Computed values

* surface reaction CpAl(CH3CH(CH2)CH3)2(ads) → CpAl(CH3CH(CH2)CH3)(ads) + CH3CH(CH2)CH3(ads) on Al/Ir-terminated IrAl(110): harmonic transition-state theory on rev-vdW-DF2 (remark: this method missed its lab check on barriers) log10 k_f(200 °C) in s⁻¹ 8.6, log10 k_f(300 °C) in s⁻¹ 9.4, log10 k_f(400 °C) in s⁻¹ 10.0, log10 of the reverse rate constant in s⁻¹ at 300 °C, per site at unit coverages 5.3, log10 of the reaction probability per gas-surface collision at 300 °C 0.0
* SiH2F2(ads) → SiH2F(ads) + F(ads) on the Mo(111) surface: harmonic transition-state theory on rev-vdW-DF2 (remark: this method missed its lab check on barriers; it probably has a faster way to split) log10 k_f(200 °C) in s⁻¹ 11.4, log10 k_f(300 °C) in s⁻¹ 11.7, log10 k_f(400 °C) in s⁻¹ 11.8, log10 of the reverse rate constant in s⁻¹ at 300 °C, per site at unit coverages 1.8, log10 of the reaction probability per gas-surface collision at 300 °C 0.0
* CH2NH* → CH2N* + H* on Si-terminated HfSi(210) (b < c < a): harmonic transition-state theory on rev-vdW-DF2 (remark: this method missed its lab check on barriers) log10 k_f(200 °C) in s⁻¹ 4.4, log10 k_f(300 °C) in s⁻¹ 6.0, log10 k_f(400 °C) in s⁻¹ 7.1, log10 of the reverse rate constant in s⁻¹ at 300 °C, per site at unit coverages 2.6, log10 of the reaction probability per gas-surface collision at 300 °C 0.0
* Ta(NH3)F4* → Ta(NH2)F4* + H* on the N-terminated ε-TaN(10-11) surface: harmonic transition-state theory on rev-vdW-DF2 (remark: this method missed its lab check on barriers) log10 k_f(200 °C) in s⁻¹ 1.3, log10 k_f(300 °C) in s⁻¹ 3.1, log10 k_f(400 °C) in s⁻¹ 4.5, log10 of the reverse rate constant in s⁻¹ at 300 °C, per site at unit coverages -6.4